Calculated properties

With RPBE//rev-vdW-DF2, we obtain for SiN(C(CH3)(NCH3))(CH3)* → Me-amd* + Si* on Ru(10-11) (Me-amd: N,N'-dimethylacetamidinate) an energy barrier for the surface reaction from the adsorbed initial state of 0.42 eV.
Calculations on the reaction Mo(Cp)* → Mo(cyclo[CCHCHCHCH])* + H* on Mo(111) with optB88-vdW//rev-vdW-DF2 (remark: the same calculation in rev-vdW-DF2 missed its lab check) yield an energy barrier for the surface reaction from the adsorbed initial state of 1.26 eV.